Simulation summary

| Crystal | Symmetry | System | Functional | D(E) averaged from about 0.4 eV below to about 0.4 eV above EF [states/eV per atom] | Spin polarization near the Fermi level [%] | net spin magnetic moment per cell [Bohr magnetons] | Maximum site-projected spin moment [Bohr magnetons] |
|---|---|---|---|---|---|---|---|
| trigonal Co5Ni3Ag2 | P3m1, no. 156 | substitutional Cd impurity at the Ag site (next to 6 Ag, 3 Co and 3 Ni), 25% Cd doping | optB86b-vdW | 1.031 | -63.04 | 20.37 | 1.707 |